crystal, case, method, remark, ¹¹⁵In quadrupolar coupling constant C_Q [MHz], electric field gradient asymmetry parameter
amorphous In-Ga-Zn-O (In:Ga:Zn = 3:1:2), "In atom (bonded to 5 O; 3.52 Å from the defect) at an O vacancy holding two H (charge +2; as one H on metal and a hydroxyl; the missing O was bonded to 4 In; nearest metals In at 2.0 Å, In at 2.2 Å, In at 2.3 Å, In at 2.5 Å and Ga at 3.5 Å)", r2SCAN, "such values missed their lab check, which had only other elements; a learned potential made the glass; includes a lasting rearrangement of the glass", -252, 0.10